Calculated properties

At the r2SCAN level, an O atom (bonded to 2 In, 1 Ga and 1 Zn; to 1 In, 1 Ga and 1 Zn without the defect; 2.84 Å from the defect) at interstitial H (charge -1; as H on metal; nearest metals Ga at 1.6 Å, Zn at 2.9 Å, Ga at 3.2 Å, In at 3.2 Å and Ga at 3.3 Å) in InGaZnO$_{4}$ with an amorphous structure (remark: not checked against measurements; a learned potential made the glass; usually not the lowest form at this charge; without the cell's charged background, about 0.2 eV higher per unit of positive charge; with the core hole its sign may differ) shows an O 1s XPS binding energy shift (initial-state approximation) referenced to the mean of all O sites in the defect-free film of -0.35 eV and an initial-state oxygen 1s core-electron binding energy minus that of the same atom without the defect of -0.20 eV.